DFT results

Q: What does harmonic transition-state theory on rev-vdW-DF2 give for the reaction Mo((CH3)3CN)2(N(CH3)2)2* → Mo((CH3)3CN)(N(CH3)2)2* + (CH3)3CN* on Si-terminated Mo3Si(110) (remark: this method missed its lab check on barriers; the barrier may be far too high, as the path may not begin at the reactant's lowest pose)?
A: The log10 of the forward rate coefficient in s⁻¹ at 200 °C is -1.1, the log10 of the forward rate coefficient in s⁻¹ at 300 °C is 1.3, the log10 of the forward rate coefficient in s⁻¹ at 400 °C is 2.9, the log10 of the backward rate constant in site⁻¹ s⁻¹ at 300 °C and unit coverages is -6.6 and the log₁₀ of the surface reaction probability per collision from the gas phase at 300 °C is 0.0.

Task: estimate the RPBE on rescaled rev-vdW-DF2 geometries result for substitutional Zn at a site 3.7 Å below the Cu(110) surface (remark: the same calculation in rev-vdW-DF2 missed its lab check on pure metals).
Answer: substitution energy of Zn for Cu relative to bulk Zn and bulk Cu -0.21 eV

Task: estimate the transition-state theory on PBE0-D3(BJ) result for the gas-phase reaction HfMe4 + NH3 → HfMe3(NH2) + CH4 (remark: not checked against measurements; the barrier from the reactants' complex may be much higher).
Answer: base-10 logarithm of the per-molecule reaction rate in s⁻¹ at 200 °C and p(co-reactant) = 100 Pa -0.3, base-10 logarithm of the per-molecule reaction rate in s⁻¹ at 300 °C and p(co-reactant) = 100 Pa 0.4 and base-10 logarithm of the per-molecule reaction rate in s⁻¹ at 400 °C and p(co-reactant) = 100 Pa 0.8

Task: estimate the r²SCAN+rVV10 result for bare NiAl(110) following fluorine adsorption, 26.0 × 10¹⁴ cm⁻² F added (periodic surface cell, 0.92 nm² in area) (remark: a rebuilt layer, which a real surface needn't reach; from a provisional projection).
Answer: average Ni-Al back-bond ICOHP before surface modification (bonds that stay intact, surface Ni that receives 2 added F) -1.43 eV and ICOHP_avg,after of retained Ni–Al back bonds for surface Ni coordinated by 2 added F -1.61 eV

Task: estimate the ωB97M-V without VV10//ωB97X-D3(BJ) result for gaseous CrOCl4 (name: tetrachlorooxochromium) (remark: spin-contaminated).
Answer: permanent dipole moment 1.93 D

Task: estimate the PBEsol + defect scattering theory result for Cu on Rh's site in Rh in Fm-3m.
Answer: residual resistivity increase per at.% of defects, dilute limit 2.52 μΩ cm per at.%

Task: estimate the CCSD(T)//PBE0-D3(BJ) result for the gas-phase reaction SnMe3(NHMe) → SnHMe3 + HN=CH2 (remark: not checked against measurements).
Answer: HTS − H_reactants at 298 K, single step 258.2 kJ/mol

Q: What does DD-r²SCAN give for interstitial Ta in diamond cubic Si in Fd-3m (net spin 3 μB at charge +2 and 2 μB at charge +1) (remark: the spin is unsure; such barriers missed their lab check, and real ones can be far lower)?
A: The nonradiative electron capture barrier in the Marcus approximation, charge state +2 before capture is 2.25 eV, the Eb,p (classical, CC diagram, q = +1 before capture) is 0.09 eV and the hole capture barrier from Marcus theory (initial charge state +1) is 0.09 eV.

Task: estimate the ωB97M-V//ωB97X-D3(BJ) result for gaseous YH3 (name: yttrium trihydride) (remark: not checked against measurements).
Answer: VIE 9.60 eV, adiabatic ionization energy (rearranged cation) 7.47 eV, electron affinity at the fixed neutral geometry 0.50 eV, adiabatic electron affinity EA_ad 0.72 eV and vertical detachment energy (VDE) of the anion 0.86 eV

Q: What does rev-vdW-DF2 give for Ti in place of one Si atom 0.5 Å below the Si/Ti-terminated C54-TiSi2(131) surface (axes a < b < c)?
A: The height of Ti relative to the top atomic plane of the clean surface is -0.43 Å, the off-center displacement of Ti is 0.30 Å, the Ti–Si nearest-neighbour distance is 2.52 Å, the nearest Ti–Ti distance for the Ti atom is 2.69 Å, the Bader charge of the titanium atom is 0.93 e and the maximum host-atom displacement is 0.25 Å.

Task: estimate the r²SCAN with semicore states result for an O atom (bonded to 2 Ga and 1 Zn at 1.84 to 2.00 Å) in a-In–Ga–Zn–O with cation ratio In:Ga:Zn = 1:3:6 (quenched sample no. 4, free of defects) (remark: such values missed their lab check; a learned potential made the glass; the sign means little, as η is near 1).
Answer: electric quadrupole coupling constant C_Q of the O-17 nucleus -5.53 MHz

Q: What does LDA on r²SCAN+rVV10 geometries give for a vacuum-separated HfO2 (110) slab containing 4 cation planes and constructed from the nonpolar orthorhombic structure (space group Pbcn) (top and bottom surfaces each with 2 H2O added per 39 Å², Miller indices of the 4.9 × 5.7 × 5.2 Å cell) (remark: not checked against measurements)?
A: The energy measured from the monoclinic (P21/c) bulk and a reservoir of free H2O at 0 K is 128.5 meV per cation and the E_rel of the parent crystal (reference: bulk monoclinic P21/c) is 184.9 meV per cation.

Q: What does r²SCAN with half a core hole give for an O atom (neighbours Ga at 1.83 Å (which has 4 O), In at 2.07 Å (5 O), In at 2.19 Å (6 O)) in a-In–Ga–Zn–O with cation ratio In:Ga:Zn = 5:1:6 (defect-free, melt-quenched sample 2, broadened by 1 eV, energy scale aligned to the experimental peak of ZnO) (remark: not checked against measurements; a learned potential made the glass)?
A: The O K-edge XAS peak cross-section (1st of 3 peaks) is 1.00 Mb, the oxygen K-edge photoabsorption cross section at peak 2 of 3 is 0.91 Mb and the O K-edge NEXAFS cross section at the 3rd of 3 maxima is 0.72 Mb.

Q: What does DFT-PBEsol give for diffusion of arsenic-site nitrogen via arsenic vacancies in CuAu-type InGaAs2 (an ordered alloy, path: the lowest for long-range travel along one line, charge +1) (remark: a rival form or path lies close; not checked against measurements)?
A: The lowest principal value of the migration dipole tensor, P_saddle − ⟨P_ground⟩ with the ground state averaged over its orientations (positive when it dilates the lattice) is -7.9 eV, the middle principal value of the elastic dipole difference between the transition state and the orientational average of the ground state, positive for expansion is 8.5 eV and the maximum eigenvalue of the elastic dipole difference P_saddle − ⟨Pgs⟩, with ⟨ ⟩ the average over orientations (positive = expansive) is 9.4 eV.

Q: What does transition-state theory on rev-vdW-DF2//r²SCAN+rVV10 (no better than guessing on published processes) give for the initial uptake of tetrakis(tert-butoxo)hafnium with no inhibitor on amorphous WO3 slab model of tungsten native oxide with 4.1 OH/nm² relative to an amorphous HfO2 slab with 6.7 OH/nm² (precursor gas at 10 Pa) (remark: this method missed its lab check on sticking probabilities; first steps on ideal surfaces, not a film's selectivity; one patch of a glass that a learned potential made; this approach missed its lab check on selectivity; uptake on oxidised W may be too high)?
A: The orders of magnitude in uptake-rate ratio, oxidized W over HfO2, at 150 °C is 0.0, the orders of magnitude in uptake-rate ratio, oxidized W over HfO2, at 250 °C is 0.0 and the orders of magnitude in uptake-rate ratio, oxidized W over HfO2, at 350 °C is 0.2.

Task: estimate the RPBE//rev-vdW-DF2 result for Ir4Si5 in P21/m (remark: not checked against measurements).
Answer: Gibbs free energy of formation at 200 °C (harmonic approximation) -0.649 eV per atom, Gibbs free energy of formation at 300 °C (harmonic approximation) -0.649 eV per atom and Gibbs free energy of formation at 400 °C (harmonic approximation) -0.649 eV per atom